Formula	Space group	System	Method	Remark	Result
polar orthorhombic (Pca21) Hf0.25Zr0.75O2 with Ce on 6.25% of the cation sites	-	stress-free, one quasi-random Zr23Hf7Ce2O64 cell	HSE06 on r2SCAN+rVV10 geometries	not checked against measurements	calculated band gap (counting any defect levels) 4.00 eV
a-InGaZnO4 at a low density of 5.24 g/cm³	-	Zn atom (bonded to 4 O; 2.64 Å from the defect) at interstitial H (charge -1; as H on metal; nearest metals In at 1.8 Å, In at 1.9 Å, Zn at 2.6 Å, Ga at 2.8 Å and In at 3.4 Å)	HSE06 on r2SCAN geometries	such values missed their lab check; a learned potential made the glass; usually not the lowest form at this charge; includes a lasting rearrangement of the glass	quadrupole coupling C_Q of ⁶⁷Zn 19.7 MHz
amorphous SiO2 with 4.1 OH per nm²	-	bis(ethylcyclopentadienyl)ruthenium adsorbed on a full inhibitor layer of benzotriazole (bound by benzotriazole + OH* → C6H4N3* + H2O; 2.1 per nm²), less one molecule per cell,, 1.45 nm² cell	HSE06-D3(BJ)//r2SCAN+rVV10	not checked against measurements; a better pose may have been missed; one patch of a glass that a learned potential made; the reference layer relaxed to a lower form; the slab has a lower form	molecular adsorption energy (negative if bound) -0.94 eV
CH3F adsorbed on Si-terminated PtSi(011) (axes b < a < c)	-	-	detailed balance with unit sticking on r2SCAN+rVV10//rev-vdW-DF2	the same calculation in rev-vdW-DF2 missed its lab check on binding energies	log10 of the desorption rate constant in s⁻¹ (200 °C) 11.8; log10 of the desorption rate constant in s⁻¹ (300 °C) 12.1; log10 of the desorption rate constant in s⁻¹ (400 °C) 12.2
isolated system of one neutral aluminum atom and one neutral antimony atom	-	lowest-lying state found, central collision (b = 0), energy in the centre-of-mass frame	scalar-relativistic CCSD(T)	not checked against measurements	distance of closest approach (at 1000 eV) 0.541 Å
V_O with added H near the a-Al2O3/a-InGaZnO4 interface	-	0.7 angstroms inside the InGaZnO4 (amorphous) from interface 2	HISS	one site in one model; shallow levels aren't counted; the passivant doesn't stay bonded at the defect	stable charge with the Fermi level at the VBM of amorphous InGaZnO4 3 e; stable charge with the Fermi level at the CBM of amorphous InGaZnO4 1 e
α-quartz GeO2	P3121	Sn on Ge's site	hybrid DFT (HSE06)	-	distance from the Sn atom to its nearest neighbour, O (charge +1) 1.89 Å; displacement of the Sn atom from the lattice site (charge +1) 0.37 Å; distance from the Sn atom to its nearest neighbour, O (charge 0) 1.92 Å; displacement of the Sn atom from the lattice site (charge 0) 0.06 Å
bare Ir(111)	-	reaction N2H4 → NHNH2* + H* (dissociative adsorption), 1.02 nm² cell	r2SCAN+rVV10	this method missed its lab check on barriers	activation barrier (from the adsorbed state) 0.76 eV; transition-state energy (relative to the separated reactants) -1.09 eV; reverse barrier 0.64 eV
amorphous hydrogenated silicon carbonitride (a-SiCN:H) containing 39 at.% hydrogen (Si36N22C28H54 model)	-	reaction Si-CH3 + NH3 → Si-NH2 + CH4 of one molecule with one Si-CH3 bond, at one 1.86 Å Si–C linkage selected for a low-energy saddle point, target Si bonded to 2 N and 2 C, leaving C to 3 H and 1 Si, with Si–C–X angles of 110°, 111° and 112°	r2SCAN+rVV10	this method missed its lab check on reaction energies; the glass is a bond-switching model	free energy of reaction (each gas at 1 bar, with the by-product removed to the gas, 25 °C) -0.66 eV; free energy of reaction (each gas at 1 bar, with the by-product removed to the gas, 400 °C) -0.62 eV; free energy of reaction (each gas at 1 bar, with the by-product removed to the gas, 900 °C) -0.55 eV
surface reaction CH3CHC_ads → CH2CHC_ads + H_ads on TiN(100), N/Ti termination	-	-	harmonic transition-state theory on RPBE//rev-vdW-DF2	-	log10 of the forward rate constant in s⁻¹ (200 °C) -2.2; log10 of the forward rate constant in s⁻¹ (300 °C) 0.3; log10 of the forward rate constant in s⁻¹ (400 °C) 2.0; log10 of the backward rate constant in s⁻¹ (300 °C, per site at unit coverages) 8.8
single chlorine atom adsorbed on a suspended InSe monolayer	-	-	r2SCAN+rVV10	the same atoms are lower as another defect; such values missed their lab check	transition level above valence band (0/-1) 1.32 eV; transition level below conduction band (0/-1) 0.75 eV; transition level relative to the vacuum level (0/-1) -4.95 eV
RhAl	Pm-3m, no. 221	boron hopping between interstitial positions, B2H6 and H2 partial pressures of 1 bar each, dilute-solution approximation, compound formation neglected	r2SCAN + harmonic transition-state theory	not checked against measurements	log10 of the permeability in atoms/(m s) (100 °C) -35.5; log10 of the permeability in atoms/(m s) (400 °C) -7.3; log10 of the permeability in atoms/(m s) (800 °C) 5.9
gaseous In(NHMe)3	-	name: tris(methylamido)indium	PBE0-D3(BJ)//ωB97X-D3(BJ)	not checked against measurements	vertical ionization energy 7.64 eV; adiabatic ionization energy 7.37 eV; adiabatic electron affinity 0.59 eV; anion vertical detachment energy 1.23 eV
bare bixbyite In2O3(111)	-	reaction In(hfac)2* + Hhfac(g) → In(hfac)3* + H* (on O) at a top In atom (originally bonded to 5 O), 1.78 nm² cell	rev-vdW-DF2//r2SCAN+rVV10	not checked against measurements; a state may be metastable; crowded by its periodic images	reaction energy of the ligand's uptake -1.07 eV
Si3N4(10-10) (β phase, clean surface + 0.8 adsorbed HCl per nm²)	-	in-plane supercell area: 1.32 nm2	r2SCAN+rVV10	a rebuilt layer, which a real surface needn't reach; from a provisional projection	mean Cl-Si ICOHP (added Cl bonded to 1 Si) -7.88 eV; mean Cl-Si bond order ICOBI (added Cl bonded to 1 Si) 0.89
hexagonal BN	-	boron–nitrogen divacancy, at the measured lattice, charge -1, spin 1/2, about C2v symmetry, nucleus: N with 2 B at 1.39 to 1.40 Å, with the most spin, mean of 2 alike	hybrid DFT (HSE06)	-	principal ¹⁴N hyperfine value (smallest in size) 86.8 MHz; principal ¹⁴N hyperfine value (middle in size) 90.0 MHz; principal ¹⁴N hyperfine value (largest in size) 155 MHz; core-polarization part of the isotropic ¹⁴N hyperfine coupling -21.5 MHz
excess Zn atom in non-crystalline LaAlO3	-	q = +1, ensemble mean over amorphous models, lowest-energy site in each	DFT (r2SCAN)	a learned potential made the glass	Bader charge of Zn 0.72 e; net spin moment 1 μB
Br-transfer step from adsorbed Al(CH3)2Br to the W(110) surface, Al(CH3)2Br* → Al(CH3)2* + Br*	-	-	r2SCAN+rVV10//rev-vdW-DF2	the same calculation in rev-vdW-DF2 missed its lab check; no saddle was found on the path; a reactant or product has no intact minimum	energy of the proposed path's top relative to the gas-phase reactant -2.84 eV
reduction half-reaction [FeF2(H2O)4]⁺ + e⁻ → [FeF2(H2O)4] in water	-	-	r2SCAN-D4/SMD//B3LYP-D4 with no outer waters and a literature proton hydration energy	the same calculation in ωB97M-V/SMD missed its lab check; the method's mean absolute error on like measurements is 0.26 V	standard reduction potential vs SHE 0.01 V
diamond cubic Si	-	interstitial chlorine, charge +1, C2 symmetry, atom: the defect's Cl, with 2 Si as neighbours	DFT (r2SCAN)	further local modes may be missing	on-site force constant (stiffest axis, with all other atoms held) 21.5 eV/Å²; on-site force constant (middle axis, with all other atoms held) 6.77 eV/Å²; on-site force constant (softest axis, with all other atoms held) 0.89 eV/Å²
water molecule taken up intact or as two OH groups by an amorphous oxide of indium, gallium and zinc in the atomic ratio 1:1:2	-	averaged over sites bordering voids	HISS	a learned potential made the glass; not checked against measurements, and a related check on crystals missed	energy as two hydroxyls less that as the whole molecule -0.63 eV
interstitial O in amorphous In-Ga-Zn oxide (In:Ga:Zn = 3:1:2)	-	at a site where it rests at charge 0 as a peroxide ion, with O bonded to In at 2.15 Å, In at 2.17 Å, and O bonded to Zn at 2.00 Å, In at 2.26 Å	hybrid DFT (HSE06)	a learned potential made the glass; not checked against measurements, and a related check on crystals missed; one site in one model	transition level above valence band (0/-2) 1.35 eV
gaseous Zr(OiPr)3	-	name: triisopropoxozirconium	ωB97X-D3(BJ)	-	Hirshfeld charge on the Zr atom 0.63 e; Hirshfeld charge on each isopropoxo ligand -0.21 e; Hirshfeld spin population on the Zr atom 0.95; Hirshfeld spin population on each isopropoxo ligand 0.02
a-InGaZnO (In:Ga:Zn = 1:3:6)	-	O atom (of a hydroxyl; neighbours Ga at 1.97 Å (which has 4 O), Zn at 2.09 Å (4 O), In at 2.52 Å (4 O); H at 0.999 Å; 1.0 Å from the defect) at interstitial H (charge -1; as a hydroxyl; nearest metals Ga at 2.4 Å, Zn at 2.6 Å, In at 2.7 Å, In at 2.7 Å and Zn at 3.0 Å)	DFT (r2SCAN)	not checked against measurements; a learned potential made the glass; metals trap two of the electrons, and in HSE06 such forms are almost never as stable as charge +1; without the cell's charged background, about 0.2 eV higher per unit of positive charge; with the core hole its sign may differ	initial-state O 1s binding-energy shift (relative to its element's mean in the defect-free film) 0.88 eV; initial-state O 1s binding-energy shift (relative to the same atom without the defect) 1.40 eV
subsurface interstitial O under the Pd(111) surface	-	1.7 O atoms/nm², most stable site up to 2.15 Å deep	rev-vdW-DF2	-	vibrational frequency of O in the fixed host (lowest of three modes) 417 cm⁻¹; vibrational frequency of O in the fixed host (middle of three modes) 418 cm⁻¹; vibrational frequency of O in the fixed host (highest of three modes) 473 cm⁻¹
a-InGaZnO (In:Ga:Zn = 2:2:1)	-	Zn atom (bonded to 4 O at 1.89 to 2.05 Å), melt-quench model no. 2, without defects	DFT (r2SCAN)	such values missed their lab check; a learned potential made the glass	quadrupole coupling C_Q of ⁶⁷Zn -17.4 MHz; field-gradient asymmetry η 0.81
Al3Zr	I4/mmm, no. 139	off-center substitutional F at the Al site, D0_23-ordered, aluminum site at Wyckoff 4e	RPBE	not checked against measurements	formation energy relative to that of F's most stable site (extreme Al-rich limit, where a native defect costs no energy) 2.22 eV; formation energy relative to that of F's most stable site (extreme Zr-rich limit, where a native defect costs no energy) 0.09 eV; formation energy relative to that of F's most stable site (chemical potentials midway between their two extremes) 0.58 eV
wurtzite AlN with 16.7% Mg and 16.7% Ti on the cation sublattice	-	(0001) thin film under -1% biaxial strain, one quasirandom Al32Mg8Ti8N48 supercell	DFT-LDA	the same calculation in r2SCAN+rVV10 missed its lab check	optical permittivity perpendicular to c 5.33; optical permittivity along c 5.70
clean Cu(111) surface	-	reaction Ta(NMe2)5 → Ta(NMe2)4* + NMe2* (Ta(NMe2)5 = pentakis(dimethylamido)tantalum) at a full inhibitor layer of acetic acid (bound by AcOH → C2H3O2* + ½ H2; 6.7 per nm²), 1.48 nm² periodic slab model	optB88-vdW//r2SCAN+rVV10	not checked against measurements; a product has no bond to the surface, and might desorb; a surface atom is drawn up, over an unknown barrier; the inhibitors move aside, over an unknown barrier	reaction energy (from the separated reactants to the adsorbed products) 1.21 eV
ionizing collision of an electron with a free Mo(O)HCl molecule producing MoOCl + H⁺ + 2e	-	-	ωB97M-V//ωB97X-D3(BJ)	not checked against measurements	thermochemical threshold energy at 0 K 16.39 eV
2×1-reconstructed clean Si(001)	-	reaction PH3(g) → PH2* + H* (dissociative adsorption; PH2 goes to the Si atom and H to the Sb atom) at the two atoms of one dimer (bare Si and bare Sb), 2.36 nm² simulation cell	HSE06-D3(BJ)//r2SCAN+rVV10	r2SCAN+rVV10 missed its lab check on barriers; its electronic state is in doubt; the adsorbed state is at another site	activation barrier (from the adsorbed state) 1.57 eV
gas-phase insertion reaction of SiH2 with MoO2Br2 giving MoO2(SiH2Br)Br	-	-	ωB97M-V//ωB97X-D3(BJ)	this method missed its lab check on transition metals' reaction enthalpies; a species has a lower, rearranged form	reaction enthalpy at 298 K -196.3 kJ/mol; Gibbs energy of reaction at 100 °C and 1 bar -142.5 kJ/mol; Gibbs energy of reaction at 200 °C and 1 bar -127.1 kJ/mol; Gibbs energy of reaction at 300 °C and 1 bar -111.8 kJ/mol; Gibbs energy of reaction at 400 °C and 1 bar -96.5 kJ/mol